According to HISS, absorbed moisture (a single H2O, molecular or as two -OH groups) in amorphous indium-gallium-zinc oxide with a metal atom ratio of 1:4:1 (averaged over void-adjacent sites) (remark: a learned potential made the glass; not checked against measurements, and a related check on crystals missed) has an energy difference ΔE (two hydroxyls minus intact molecule) of -0.33 eV.
According to HSE06 hybrid DFT, one excess H₂O, molecular or hydrolysed into two hydroxyls, in a-InGaO (In:Ga = 3:1) (at a site beside a void where it rests at charge 0 as two hydroxyls, with O bonded to In at 2.06 Å, In at 2.16 Å, and O bonded to In at 2.17 Å, In at 2.21 Å) (remark: a learned potential made the glass; not checked against measurements, and a related check on crystals missed; one site in one model; includes a lasting rearrangement of the glass) has an energy difference ΔE (two hydroxyls minus intact molecule) of -0.58 eV.
According to HISS, one excess H₂O, molecular or hydrolysed into two hydroxyls, in a-GaZnO (Ga:Zn = 1:2) (at a site beside a void where it rests at charge 0 as two hydroxyls, with O bonded to Ga at 1.92 Å, Zn at 2.00 Å, Zn at 2.19 Å, and O bonded to Ga at 1.86 Å, Zn at 1.95 Å) (remark: a learned potential made the glass; not checked against measurements, and a related check on crystals missed; one site in one model) has an energy difference ΔE (two hydroxyls minus intact molecule) of -0.27 eV.